Computed values

PbAgOBr (space group P4/nmm) by r²SCAN+rVV10 => low-frequency dielectric constant 13.5
CuAg2AsS4 (space group Pmn2_1) by HSE06 => calculated band gap 1.22 eV
TlCuZnS2 (space group I-4m2) by r²SCAN+rVV10 (remark: without LO-TO splitting) => maximum zone-center phonon frequency (no LO-TO splitting) 295 1/cm
LiSrNi2N2 (space group Amm2) by r²SCAN+rVV10 => spin polarization of the current (negative for minority spin) 0.0 %, r.m.s. velocity on the Fermi surface 6.44 10⁵ m/s, ħω_p (minimum over directions) 1.07 eV, resistivity–MFP product 12.4 10⁻¹⁶ Ω m², minimum ρλ over the transport axes 4.3 10⁻¹⁶ Ω m², (ρλ)_max (worst axis) 271.6 10⁻¹⁶ Ω m²